First-principles data

| Crystal | Space group | Case | Functional | Remark | Result |
|---|---|---|---|---|---|
| cubic NiSi2 | Fm-3m | C1 fluorite lattice, fully relaxed shear along [110] on the (001) plane | r²SCAN | - | length of the most stretched Si–Si bond at 0% shear strain 2.692 Å; length of the most stretched Si–Si bond at 1.4% shear strain 2.693 Å; length of the most stretched Si–Si bond at 3.5% shear strain 2.705 Å; length of the most stretched Si–Si bond at 7% shear strain 2.743 Å; length of the most stretched Si–Si bond at 10.5% shear strain 2.792 Å; length of the most stretched Si–Si bond at 14% shear strain 2.843 Å |
| shorted FeCAP made of (001)-oriented Pca21 Hf0.5Zr0.5O2 and (100)-oriented, oxygen-terminated RuO2 electrodes | - | 8 cation planes thick, ordered alloy, rutile RuO2 strained to fit the film, abrupt single-domain model, polarization counted from cubic fluorite, with 1/2 H added for each outermost cation at its top interface, polarized toward the top interface | LDA on r2SCAN+rVV10 geometries | the same calculation in HSE06 missed its lab check; an electrode reconstructed; sensitive to spin | Φ_n (P pointing away from the interface) 3.07 eV; conduction-band offset from the electrode Fermi level (P toward the interface) 1.85 eV; hole barrier height for polarization directed away from the interface 0.91 eV; hole SBH at the interface on the head side of the polarization vector 2.12 eV |
| α-cristobalite SiO2 (101) with silanol number α_OH = 4.9 nm⁻² (single silanols) | - | N atom (in CuH3N2; bonded to 2 H and N; donating an H bond to O) of the adsorbed product of the step O-Cu(hfac)* + N2H4 → O-Cu(NHNH2)* + Hhfac (earlier: Cu(hfac)2 binds at O-H and loses hfac as Hhfac), areal coverage of 0.61 per square nanometer | PBEsol ΔSCF on r2SCAN+rVV10 geometries | not checked against measurements; the product may have lower forms | N 1s binding energy minus that of N bonded to 2 H and N in gaseous N2H4 0.26 eV |
| HfZrO4 | Cmmm | rhodium-for-zirconium substitution, chemical potentials referenced to the elemental phases | r2SCAN with HSE06 band edges | not checked against measurements | defect formation enthalpy with the Fermi energy at midgap 8.63 eV; most stable charge state with the Fermi level at midgap -1 e |
| GaN | - | gallium vacancy next to a calcium-for-gallium substitution, total magnetic moment 2 μB for q = +2 and 1 μB for q = +1 | HSE06 | the same atoms are lower as another defect; such values missed their lab check | free-to-bound emission linewidth at 0 K (electron capture in charge state +2) 0.32 eV |
| Zn-doped InAlP2 (P-4m2, 3.12% of Al sites substituted, 3.4×10²⁰ cm⁻³) | - | long-range-ordered alloy, regularly spaced neutral dopants, constrained to the pristine r2SCAN cell | r²SCAN | not checked against measurements | average relative change in lattice parameter for an unconstrained cell -0.005 %; strain along the c axis if the cell were allowed to relax 0.097 %; linear strain transverse to c on releasing the cell constraint -0.055 %; ratio of linear lattice strain to dopant concentration, ε/N -0.14 Å³; computed shift in band-gap energy when only the dopants' lattice strain is included -0.005 eV |
| F interstitial at the Σ3 (111)[1-10] symmetric tilt grain boundary of CsCl-type NiAl | - | 1.76 solutes per nm² of boundary | LAK + Landauer transport | the same calculation in r2SCAN missed its lab check on pure metals' clean boundaries; may not be converged | Δγ_GB (specific resistance change from the clean GB) 0.394 fΩ m²; Sharvin-corrected specific resistance 1.11 fΩ m²; Landauer conductance divided by cross-sectional area 0.4900 ×10¹⁵ S/m² |
| reaction Ru(dmpd)2* → Ru(dmpd)* + dmpd* on Ru(0001) precovered with 7.5 O per nm² | - | 1.59 nm² cell, dmpd: 2,4-dimethylpentadienyl | rev-vdW-DF2 | the barrier may be far too high, as the path may not begin at the reactant's lowest pose; DFT didn't follow the whole path; the saddle is mainly another motion than the bond's breaking | d(Ru–C) at the transition state for the bond being cleaved 2.23 Å; ν‡ (magnitude of the imaginary frequency, fixed slab) 98 cm-1; net charge on the adsorbate at the saddle point (Bader partitioning) 0.45 e; ZPE correction to the forward barrier -0.19 eV |
| hydroxylated monoclinic ZrO2 (001) slab, 7.5 bridging OH per nm², 0.9 OH per nm² replaced by Br | - | 1.07 nm² supercell | HSE06//r2SCAN+rVV10 | - | E_HOMO of the slab's top half (vs. vacuum level) -7.31 eV; LUMO level of the upper half of the slab relative to vacuum -2.73 eV |
| the product complex of the gas-phase ligand exchange WOCl4 + In(CH3)3 → WO(CH3)Cl3 + In(CH3)2Cl | - | singlet | r2SCAN-D4//ωB97X-D3(BJ) | not checked against measurements | 298 K enthalpy referenced to the isolated reactants -124.2 kJ mol⁻¹ |
| amorphous La2Si2O7 | - | reaction La-O + H2S → La-SH + H-O of one molecule with one La-O bond, at one 2.41 Å bond picked for a low transition state, with the attacked La bonded to 7 O, and the leaving O to 1 Si and 2 La at angles of 97° and 121° to the bond | transition-state theory on r2SCAN+rVV10 | not checked against measurements; a learned potential made the glass; other bonds change too; the search is unsure in glasses with a metal; includes the molecule's move from another atom, where it may react more easily; the attacked bond doesn't fully break; no tunnelling or back reaction | base-10 logarithm of the unimolecular rate constant in s⁻¹ for reaction of the pre-reactive complex at 400 °C 12.1; base-10 logarithm of the unimolecular rate constant in s⁻¹ for reaction of the pre-reactive complex at 900 °C 12.3 |
| amorphous InGaZnO4 (cooled at 3 K/ps) | - | O atom (neighbours Zn at 1.91 Å (which has 4 O), Zn at 1.97 Å (4 O), In at 2.02 Å (6 O)), defect-free, quenched sample 2, rearranged to a lower form, 1 eV broadening, energy scale calibrated to ZnO's measured peak | LAK with a full core hole on r2SCAN geometries | not checked against measurements; a learned potential made the glass | O K-edge XAS peak cross-section (1st of 5 peaks) 0.91 Mb; absolute height of the 2nd of 5 peaks in the oxygen K-edge absorption spectrum 0.71 Mb; peak absorption cross section σ_peak at the oxygen K edge (3rd peak out of 5) 0.68 Mb; oxygen K-edge X-ray absorption cross section at peak 4 of 5 0.43 Mb; oxygen K-edge X-ray absorption cross section at peak 5 of 5 0.38 Mb |